Computed values

r²SCAN run on ZrFe4Cu in F-43m finished: ⟨q_Bader⟩(Zr) = 1.51 e, ⟨q_Bader⟩(Fe) = -0.30 e, ⟨q_Bader⟩(Cu) = -0.30 e
r²SCAN run on CaSb10O10S6 in C2/c finished: ⟨q_Bader⟩(Ca) = 1.66 e, ⟨q_Bader⟩(Sb) = 1.69 e, ⟨q_Bader⟩(O) = -1.31 e, ⟨q_Bader⟩(S) = -0.91 e
r²SCAN run on trigonal NiMnSe2 in P-3m1, #164 finished: ⟨q_Bader⟩(Ni) = 0.65 e, ⟨q_Bader⟩(Mn) = 1.16 e, ⟨q_Bader⟩(Se) = -0.91 e
r2SCAN+rVV10 run on monoclinic Cs6H2BrF3 in C2/m, #12 finished: ⟨q_Bader⟩(Cs) = 0.84 e, ⟨q_Bader⟩(H) = -0.77 e, ⟨q_Bader⟩(Br) = -0.81 e, ⟨q_Bader⟩(F) = -0.89 e
r²SCAN run on tetragonal FeCoRh4 in P4/mmm, #123 finished: ⟨q_Bader⟩(Fe) = 0.62 e, ⟨q_Bader⟩(Co) = 0.39 e, ⟨q_Bader⟩(Rh) = -0.25 e
r²SCAN run on tetragonal Ca2InSi2 in P4/mbm, #127 finished: ⟨q_Bader⟩(Ca) = 1.34 e, ⟨q_Bader⟩(In) = -0.33 e, ⟨q_Bader⟩(Si) = -1.17 e
r²SCAN run on cubic V3Sn in Pm-3n, #223 finished: ⟨q_Bader⟩(V) = 0.42 e, ⟨q_Bader⟩(Sn) = -1.27 e
r2SCAN+rVV10 run on monoclinic K3Np2PuS6 in C2/m, #12 finished: ⟨q_Bader⟩(K) = 0.80 e, ⟨q_Bader⟩(Np) = 1.89 e, ⟨q_Bader⟩(Pu) = 1.78 e, ⟨q_Bader⟩(S) = -1.33 e
r²SCAN run on orthorhombic Cu2AuZn in Pmm2, #25 finished: ⟨q_Bader⟩(Cu) = 0.07 e, ⟨q_Bader⟩(Au) = -0.55 e, ⟨q_Bader⟩(Zn) = 0.40 e
r²SCAN run on orthorhombic TiCoSn in Pnma, #62 finished: ⟨q_Bader⟩(Ti) = 1.26 e, ⟨q_Bader⟩(Co) = -0.62 e, ⟨q_Bader⟩(Sn) = -0.64 e
r²SCAN run on tetragonal Ti2VIr in P4/mmm, #123 finished: ⟨q_Bader⟩(Ti) = 1.17 e, ⟨q_Bader⟩(V) = -0.48 e, ⟨q_Bader⟩(Ir) = -1.86 e
r²SCAN run on La(H2PO2)3 in P-1 finished: ⟨q_Bader⟩(La) = 2.34 e, ⟨q_Bader⟩(H) = -0.57 e, ⟨q_Bader⟩(P) = 3.44 e, ⟨q_Bader⟩(O) = -1.54 e
r²SCAN run on Fe2Rh5Pd in I4/mmm finished: ⟨q_Bader⟩(Fe) = 0.79 e, ⟨q_Bader⟩(Rh) = -0.26 e, ⟨q_Bader⟩(Pd) = -0.29 e
r²SCAN run on ZrCrB4 in Cmmm finished: ⟨q_Bader⟩(Zr) = 1.82 e, ⟨q_Bader⟩(Cr) = 0.87 e, ⟨q_Bader⟩(B) = -0.67 e
r2SCAN+U+rVV10 run on triclinic FeSb2F12 in P-1, #2 finished: ⟨q_Bader⟩(Fe) = 1.66 e, ⟨q_Bader⟩(Sb) = 3.40 e, ⟨q_Bader⟩(F) = -0.70 e
r²SCAN run on monoclinic Mg2TaPt3Sb3 in Cc, #9 finished: ⟨q_Bader⟩(Mg) = 1.65 e, ⟨q_Bader⟩(Ta) = 1.61 e, ⟨q_Bader⟩(Pt) = -1.68 e, ⟨q_Bader⟩(Sb) = 0.05 e
r²SCAN run on rhombohedral LaPd4CuZn2 in R-3m, #166 finished: ⟨q_Bader⟩(La) = 1.51 e, ⟨q_Bader⟩(Pd) = -0.61 e, ⟨q_Bader⟩(Cu) = 0.22 e, ⟨q_Bader⟩(Zn) = 0.35 e
r²SCAN run on monoclinic La4Ni2Pd5 in P2/m, #10 finished: ⟨q_Bader⟩(La) = 1.47 e, ⟨q_Bader⟩(Ni) = -0.69 e, ⟨q_Bader⟩(Pd) = -0.90 e
r2SCAN+rVV10 run on La4Bi2PSe in P2/m finished: ⟨q_Bader⟩(La) = 1.59 e, ⟨q_Bader⟩(Bi) = -1.55 e, ⟨q_Bader⟩(P) = -1.82 e, ⟨q_Bader⟩(Se) = -1.44 e
r²SCAN run on BaIn2Ga4 in Immm finished: ⟨q_Bader⟩(Ba) = 1.17 e, ⟨q_Bader⟩(In) = 0.10 e, ⟨q_Bader⟩(Ga) = -0.34 e
r2SCAN+rVV10 run on cubic Cs4CaGe3Br12 in Im-3m, #229 finished: ⟨q_Bader⟩(Cs) = 0.87 e, ⟨q_Bader⟩(Ca) = 1.53 e, ⟨q_Bader⟩(Ge) = 1.02 e, ⟨q_Bader⟩(Br) = -0.67 e
r²SCAN run on monoclinic Sr2TiS8O28 in P21/c, #14 finished: ⟨q_Bader⟩(Sr) = 1.78 e, ⟨q_Bader⟩(Ti) = 2.43 e, ⟨q_Bader⟩(S) = 4.00 e, ⟨q_Bader⟩(O) = -1.36 e
r²SCAN run on tetragonal V2RhPt in P4/mmm, #123 finished: ⟨q_Bader⟩(V) = 1.09 e, ⟨q_Bader⟩(Rh) = -0.81 e, ⟨q_Bader⟩(Pt) = -1.37 e
r²SCAN run on monoclinic Ir3Te4Se2 in C2/m, #12 finished: ⟨q_Bader⟩(Ir) = -0.21 e, ⟨q_Bader⟩(Te) = 0.24 e, ⟨q_Bader⟩(Se) = -0.18 e
r²SCAN run on tetragonal Ba4Nb4O11 in P4/mmm, #123 finished: ⟨q_Bader⟩(Ba) = 1.49 e, ⟨q_Bader⟩(Nb) = 2.20 e, ⟨q_Bader⟩(O) = -1.34 e
r²SCAN run on orthorhombic Sr2Pt8As in Amm2, #38 finished: ⟨q_Bader⟩(Sr) = 1.47 e, ⟨q_Bader⟩(Pt) = -0.40 e, ⟨q_Bader⟩(As) = 0.25 e
r²SCAN run on trigonal Ba3CaAm2O9 in P-3m1, #164 finished: ⟨q_Bader⟩(Ba) = 1.60 e, ⟨q_Bader⟩(Ca) = 1.56 e, ⟨q_Bader⟩(Am) = 2.39 e, ⟨q_Bader⟩(O) = -1.24 e
r2SCAN+rVV10 run on C6H8Cl8N4Pt in Pnnm finished: ⟨q_Bader⟩(Pt) = 1.09 e, ⟨q_Bader⟩(C) = 0.72 e, ⟨q_Bader⟩(N) = -1.31 e, ⟨q_Bader⟩(H) = 0.34 e, ⟨q_Bader⟩(Cl) = -0.37 e
r²SCAN run on orthorhombic NaPdHg in Imma, #74 finished: ⟨q_Bader⟩(Na) = 0.81 e, ⟨q_Bader⟩(Pd) = -0.49 e, ⟨q_Bader⟩(Hg) = -0.32 e
r2SCAN+rVV10 run on triclinic C22H20F12HgN4P2 in P-1, #2 finished: ⟨q_Bader⟩(N) = -1.30 e, ⟨q_Bader⟩(H) = 0.10 e, ⟨q_Bader⟩(Hg) = 0.76 e, ⟨q_Bader⟩(C) = 0.20 e, ⟨q_Bader⟩(P) = 4.00 e, ⟨q_Bader⟩(F) = -0.83 e
r²SCAN run on tetragonal Sc4Zr in I4/m, #87 finished: ⟨q_Bader⟩(Sc) = 0.74 e, ⟨q_Bader⟩(Zr) = -2.93 e
r2SCAN+rVV10 run on (SCl3)(AsF6) in P212121 finished: ⟨q_Bader⟩(As) = 3.26 e, ⟨q_Bader⟩(S) = 1.07 e, ⟨q_Bader⟩(Cl) = -0.05 e, ⟨q_Bader⟩(F) = -0.70 e